First-principles data

Calculations on tetragonal GeVO₄ in I4₁md with DFT (PBE) yield a maximum magnetic moment on an individual atom of 0.77 μB, a net magnetization of 0.00 T and a magnetic energy difference ΔE = E_other − EFM (lowest-energy other order) of -10 meV per magnetic atom.